Calculated properties

Crystal & Space group & Case & Method & Result \\
\hline
TiNbO$_{4}$ & Pmma, no. 51 & Va$_{\mathrm{Nb}}^{×}$ center, 24-atom host supercell & TASK & density of electronic states g(E) within roughly 0.4 eV on either side of the Fermi level 0.116 states/eV per atom; spin polarization around the Fermi energy -99.50 %; total magnetization of the cell 1 Bohr magnetons; largest local magnetic moment (spin contribution) 0.400 Bohr magnetons \\
Sr5Pt2Sn & I4/mcm & - & AM05 & density of electronic states g(E) within roughly 0.4 eV on either side of the Fermi level 0.562 states/eV per atom \\
TaW2Mo4 & I4mm & - & r2SCAN+SOC & density of electronic states g(E) within roughly 0.4 eV on either side of the Fermi level 0.431 states/eV per atom \\
Zr2TaSi2 & P4/mbm & - & r2SCAN & density of electronic states g(E) within roughly 0.4 eV on either side of the Fermi level 0.437 states/eV per atom; Voigt–Reuss–Hill shear modulus 115.7 GPa; aggregate Young's modulus Y (VRH) 281.3 GPa; single-crystal elastic constant C11 336.6 GPa; single-crystal elastic constant C12 85.41 GPa; single-crystal elastic constant C13 102.5 GPa \\
La3TiSb5 & P63/mcm & Zr substituting for Ti, 1 in 4 & HISS & density of electronic states g(E) within roughly 0.4 eV on either side of the Fermi level 0.247 states/eV per atom \\
AuSnSb & P3m1, no. 156 & - & HSE06 & density of electronic states g(E) within roughly 0.4 eV on either side of the Fermi level 0.405 states/eV per atom \\
TaIr & Pmma, no. 51 & - & r2SCAN+SOC & density of electronic states g(E) within roughly 0.4 eV on either side of the Fermi level 0.753 states/eV per atom \\
TiMo$_{4}$ & R$\bar{3}$m, no. 166 & - & HSE06 & density of electronic states g(E) within roughly 0.4 eV on either side of the Fermi level 0.452 states/eV per atom \\